GaTlTe$_{2}$ (#40) by DFT-HSE06 -> average electron effective mass 0.48 m₀
TlY$_{2}$RbSe$_{4}$ (#187), +2% isotropic strain within the (11$\bar{2}$0) plane by DFT-r2SCAN (remark: doubtful) -> average electron effective mass 0.76 m₀
CH7P7O4 (Pc), at 3 GPa by rVV10 (remark: doubtful) -> average electron effective mass 1.99 m₀
TiSi$_{2}$O$_{6}$ (#5), [010] axis strained by +3.6%, remaining dimensions unchanged by DFT-r2SCAN (remark: doubtful) -> average electron effective mass 5.03 m₀
GaScN$_{2}$ (#156), at 1.5 gigapascals by GLLB-SC -> average electron effective mass 0.24 m₀
C$_{2}$HgN$_{2}$Se$_{2}$ (#14) by rVV10 -> average electron effective mass 0.98 m₀
Zn$_{5}$MgSe$_{6}$ (#156), at the lattice parameters of MgZn$_{5}$S$_{6}$ by DFT-PBEsol -> average electron effective mass 0.13 m₀
WHg$_{2}$MgN$_{4}$ (#121) by DFT-r2SCAN -> average electron effective mass 0.37 m₀
CaSeO3 (P21/c), +1.5% biaxial strain in the (010) plane by DFT-r2SCAN -> average electron effective mass 1.32 m₀
In$_{4}$SiO$_{8}$ (#12), at the lattice parameters of Y$_{4}$SiO$_{8}$ by DFT-PBEsol -> average electron effective mass 0.22 m₀
Mg3Cd2ZnSe6 (P-4m2) by DFT-r2SCAN -> average electron effective mass 0.17 m₀
PbZrSr$_{2}$O$_{6}$ (#87) by TM -> average electron effective mass 0.40 m₀